First-principles data

r²SCAN+rVV10 + transition-state theory with a kT/h prefactor predicts that a threefold-coordinated Ga atom with one dangling bond and three N neighbours, near the interface between Si₃N₄ and the polar faces of GaN (0.6 Å into the GaN from interface 1, the Ga face, (0001), of GaN against Si3N4, total charge 0, reaction: Ga-H + H′2 → Ga-H′ + HH′) (remark: one path at one site in one model; not checked against measurements) has a log10 of the ZPE-corrected forward rate constant in s⁻¹ at 125 °C of -1.1, a log10 of the ZPE-corrected forward rate constant in s⁻¹ at 400 °C of 4.9, a log10 kr (s⁻¹, ZPE-corrected, T = 125 °C) of -1.1 and a log10 kr (s⁻¹, ZPE-corrected, T = 400 °C) of 4.9.